[r²SCAN+rVV10] α-cristobalite SiO2(101) with 4.9 single silanols per nm², band of the bend of OH bonded to Si (mixed with the bend of OH bonded to Mo; Mo-O stretch of O bonded to Mo; the higher in wavenumber of 2 such; one mode per cell) at the reacting site after the step O-MoOCl3* + H2O → O-MoOCl2(OH)* + HCl (earlier: MoOCl4 binds at O-H and loses Cl as HCl), 1.6 nm² cell (remark: such values missed their lab check in r2SCAN+rVV10; the product may have lower forms): harmonic wavenumber = 1032 cm-1